| crystal | space group | system | theory | result |
|---|---|---|---|---|
| PbV2O7 | P-31c, trigonal | - | r²SCAN+U | compression modulus 28 GPa |
| TiWMn2 | Fm-3m, cubic | - | DFT (r2SCAN) | cell volume per atom 13.0 Å³ per atom |
| Na2NbIO7 | Imma, orthorhombic | - | hybrid DFT (HSE06) | theoretical VBM–CBM gap 4.13 eV |
| CsDyCdS3 | Cmcm, orthorhombic | - | r²SCAN+rVV10 | crystallographic density Dx 4.97 g cm⁻³; decomposition energy (negative if stable) 14 meV atom⁻¹ |
| GeSi19C20 | Pm | (010) surface, against: TiO2 | r²SCAN+rVV10 | depth of the valence band maximum below the vacuum level in semilocal DFT 5.87 eV; semilocal electron affinity χ = E_vac − EC 3.37 eV |
| LiSr4BiTe3 | P-3m1, trigonal | neutral Te vacancy defect (VTe), Te-rich growth conditions | r²SCAN+rVV10 | E_form 4.67 eV |
| sulvanite-type Cu3TaTe4 | - | - | r²SCAN+rVV10 | shear modulus of elasticity 25 GPa; Young modulus 62 GPa |
| Ba4Sc2Nb10O17F2 | I4/mmm, tetragonal | - | DFT (r2SCAN) | shear modulus of elasticity 86 GPa; Young modulus 219 GPa |